{"compound": "GeSSe", "space_group": "P2₁/c", "method": "rev-vdW-DF2", "formation energy [eV per atom]": -0.31}
{"compound": "MoSe₂Te₂V", "space_group": "Pm", "system": "sheet, 1-layer", "method": "r²SCAN+rVV10", "formation energy [eV per atom]": -0.44}